Computed values

formula  space group  method  result
orthorhombic Cd₃Pb₂O₇  Cmc2₁  r2SCAN  formation energy per atom -1.1 eV/atom
trigonal Cu₃RbO₂  P-3m1  HSE06  calculated E_gap 2.8 eV